Simulation summary

wurtzite Ga0.67Sc0.33N(0001) film sandwiched between N-terminated TaN(111) electrodes under short-circuit conditions, 8 cation planes thick, ordered alloy with zigzag chains of the rarer cation, rock-salt TaN strained to fit the film, abrupt single-domain model / r2SCAN+rVV10 (remark: not checked against measurements; the electrode is strained by up to 6.5%; an electrode reconstructed) / polarisation along the film normal at mid-thickness as a proportion of its bulk value: 100 %
CuAl2 [I4/mcm], Fe on Al's site / DFT (PBEsol) (remark: not checked against measurements) / ΔEf relative to the most stable Fe site (Cu-rich limit set by E_f = 0 for a native defect): 0.64 eV / ΔEf relative to the most stable Fe site (Al-rich limit set by E_f = 0 for a native defect): 1.97 eV / defect formation energy relative to the lowest-energy Fe site, with chemical potentials halfway between their extremes: 1.31 eV
α-Al2O3 [R-3c], Mg on Al's site / r2SCAN meta-GGA / net atomic charge of Mg from Bader analysis, defect charge state -1: 1.75 e
H-terminated Si(100)-(2×1) with one H per dimer atom, reaction Si-H* + AlMe2(OiPr) → Si-Me* + AlHMe(OiPr) (ligand's swap with surface hydrogen), 1.18 nm² cell / HSE06-D3(BJ)//r2SCAN+rVV10 (remark: its k-points omit Γ, so the gap may be too wide) / energy of the slab's lowest unoccupied state relative to the vacuum level after reaction and removal of any gas-phase product: -3.22 eV
β-trisilicon tetranitride, C interstitial, net spin 1 μB at charge -1 and 0 μB at charge -2, in a metastable form at charge -2 / r2SCAN meta-GGA (remark: one vibration describes it poorly; such values missed their lab check) / Huang–Rhys factor on the q = -1 potential energy surface, starting from the q = -2 structure: 36 / ħω_eff, charge state q = -1, along the -1/-2 configuration coordinate: 42 meV / Huang–Rhys factor on the q = -2 potential energy surface, starting from the q = -1 structure: 26 / ħω_eff, charge state q = -2, along the -1/-2 configuration coordinate: 28 meV / luminescence band width at 0 K for capture of an electron by the defect with charge -1: 0.43 eV / emission FWHM at 0 K for hole capture in charge state -2: 0.52 eV
unsupported 2-cation-layer (100) slab cleaved from ferroelectric o-HfO2 (Pca21), polar axis c, bare / PBEsol on r2SCAN+rVV10 geometries (remark: not checked against measurements) / polymorph energy of the bulk from which the slab was cut, measured from the monoclinic (P21/c) bulk: 60.0 meV per cation
amorphous form of InGaZnO4, Zn atom (bonded to 5 O; 3.44 Å from the defect) at interstitial H (charge +1; as a hydroxyl; nearest metals Ga at 2.3 Å, Ga at 2.4 Å, Zn at 2.6 Å, Zn at 2.6 Å and Ga at 2.9 Å) / r2SCAN meta-GGA (remark: such values missed their lab check; a learned potential made the glass) / ⁶⁷Zn C_Q: -12.4 MHz / asymmetry ηQ of the quadrupole coupling tensor: 0.40
single Co adatom on Ru(0001) covered by one pseudomorphic Ni layer / transition-state theory on PBEsol (remark: not checked against measurements; it's partly embedded in the top layer; the added element's arrangement is assumed; the prefactor is assumed, and may be tenfold off) / adatom-surface atom exchange rate per path at 25 °C: 370000 s⁻¹ / adatom-surface atom exchange rate per path at 100 °C: 1e+07 s⁻¹ / adatom-surface atom exchange rate per path at 250 °C: 4.2e+08 s⁻¹ / adatom-surface atom exchange rate per path at 400 °C: 3.4e+09 s⁻¹